Computed values

formula & system & theory & remark & result \\
\hline
Si vacancy near the interface of nitrided SiO2 on Si0.75Ge0.25(110) strained to Si & 2.7 Å from interface 1 on the Si0.75Ge0.25 side, at a site with 2 Ge and 2 Si nearest neighbours & HISS & one site in one model; a nearby site is lower; a lower state of another sort isn't counted; the defect moves or rebonds away from this site; includes a wider rearrangement of the stack; its rebonding leaves an atom further out short of a bond; the same calculation in HSE06 missed its lab check & energy of the 0/-1 transition level relative to the valence-band edge of Si0.75Ge0.25 1.07 eV \\
Pt on Si's site near the interface of HfO2/SiO2 on Si0.75Ge0.25(001) strained to Si & 3.1 Å into the Si0.75Ge0.25 from interface 1, the upper (001) face of Si0.75Ge0.25 against SiO2 & r2SCAN & one site in one model; one charge is only metastable & energy of the -1/-2 transition level relative to the valence-band edge of Si0.75Ge0.25 0.65 eV \\
B on Si's site with added H near the interface of pseudomorphic Si0.75Ge0.25 on Si(001) & Si side of interface 1, d = 0.7 Å & HISS & one site in one model; a metastable level in HSE06; the passivant doesn't stay bonded at the defect; the same calculation in HSE06 missed its lab check & energy of the -1/-2 transition level relative to the valence-band edge of Si0.75Ge0.25 0.68 eV \\